{"formula": "bare TiN(100) slab", "case": "reaction RuO4 → RuO3* + O* at a full inhibitor layer of bis(dimethylamino)dimethylsilane (bound by SiMe2(NMe2)2 → SiC4H12N* + C2H6N*; 1.1 per nm²), less one molecule per cell,, 1.78 nm² cell, gas at 10 Pa", "xc": "transition-state theory on rev-vdW-DF2//r2SCAN+rVV10", "remark": "not checked against measurements; from a constrained structure, not a true saddle; its electronic state is in doubt; other bonds change too; with estimated vibrations", "log10 of the reverse rate constant in s⁻¹ (250 °C)": -2.2, "log10 of the reaction probability per collision (250 °C)": 0.0}